When Mg2InO4 (I4/mmm) is calculated with MACE-MPA-0 (machine-learned potential), the min. optical phonon freq. at Γ (imag. as negative) is -264.8 1/cm.